α-cristobalite SiO2(101) with 4.9 single silanols per nm², reaction O-WF5* + AlMe3 → O-WMeF4* + AlMe2F (ligand swap with a co-reactant; following O-H* + WF6 → O-WF5* + HF; the grafted W is bonded to one O of the surface), 1.63 nm² cell; transition-state theory on HSE06-D3(BJ)//r2SCAN+rVV10 with a ωB97M-V cluster correction (remark: not checked against measurements; a higher saddle may lie on the way; a lower path may exist); log10(k/s⁻¹) from the adsorbed state at 400 °C 3.8